DFT results

Compound  Case  Theory  Remark  Initial-state O 1s binding-energy shift (relative to its element's mean in the defect-free film) [eV]
low-density a-InGaZnO₄ (ρ = 5.53 g/cm³)  O atom (neighbours Ga at 1.87 Å (which has 4 O), Zn at 2.01 Å (4 O), In at 2.14 Å (5 O), In at 2.43 Å (5 O)), defect-free, melt-quenched sample 4  r2SCAN  not checked against measurements; a learned potential made the glass  0.95